Simulation summary

| formula | symmetry | case | method | remark | result | observed |
|---|---|---|---|---|---|---|
| ZnTiO3 | P-1 | +2% biaxial strain in the (001) plane | hybrid DFT (HSE06) | - | computed smallest direct gap 5.006 eV | unstrained ZnTiO3 (R-3): band gap = 3.1 eV |
| tetragonal ordered MgSe₀.₅Te₀.₅ | I4̄2d | +0.75% isotropic strain within the (100) plane | hybrid DFT (HSE06) | - | computed smallest direct gap 3.207 eV | - |
| tetragonal SnC₅Si₂ | I4̄ | - | HISS | - | computed smallest direct gap 2.215 eV | - |
| InGaAsSb | P-4m2 | - | mTASK | - | computed smallest direct gap 0.297 eV | - |
| tetragonal Ga₂AgLiTe₄ | I4̄ | uniaxial [110] strain of +1.2% | hybrid DFT (HSE06) | - | computed smallest direct gap 1.892 eV; strain energy 0.557 meV per atom; uniaxial stress σ (positive in tension) 0.487 GPa | - |
| rhombohedral ZnSiO₃ | R3c | - | DD-r²SCANH | - | computed smallest direct gap 7.306 eV | - |
| tetragonal ScBaGeF | P4/nmm | - | r²SCAN+D3(BJ) | - | computed smallest direct gap 0.918 eV | - |
| cubic PtHfSi | F4̄3m | uniaxial [001] strain of -2% | DFT-LDA | - | computed smallest direct gap 2.016 eV | - |
| cubic AlTl₂AgF₆ | Fm3̄m | - | mBJ | - | computed smallest direct gap 4.408 eV | - |
| wurtzite GaN | P6₃mc | uniaxial [11̄00] strain of -1.2% | SOGGA11 | - | computed smallest direct gap 2.046 eV | unstrained GaN (wurtzite, P63mc): band gap = 3.39 eV (298 K) |
| tetragonal Cs₂SCl₄IBr | I4mm | - | DFT-LDA | doubtful: it relaxed to a cell whose proportions differ from the given one's by over 8% | computed smallest direct gap 0.892 eV | - |
| rhombohedral Al₃Ga₄NAs₆ | R3m | using the Ga₄Al₃NP₆ cell parameters | hybrid DFT (HSE06) | - | computed smallest direct gap 0.623 eV | - |
| tetragonal Ga₇PSb₆ | I4̄m2 | - | HISS | - | computed smallest direct gap 1.129 eV | - |
| trigonal AlGaBP₃ | P3m1 | external pressure of 4 GPa | hybrid DFT (HSE06) | - | computed smallest direct gap 2.081 eV | - |
| monoclinic ordered Mg₀.₂₅Cd₀.₅Hg₀.₂₅S | Pm | uniaxial [001] strain of +2.4% | DD-RSH-CAM | - | computed smallest direct gap 2.623 eV | - |
| tetragonal Ba₄PBiO | I4mm | [100]–[001] shear strain: +2.25% | HSEsol | - | computed smallest direct gap 1.028 eV; strain energy 0.914 meV per atom; shearing stress (τ) 0.384 GPa | - |